Simulation summary

TaW3S2Se6 (P-6m2), P substituting for Se (site 1 of 3), 1 in 18 by GFN1-xTB (tight binding) -> near-Fermi-level density of states (DOS, window half-width ≈ 0.4 eV) 0.267 states/eV per atom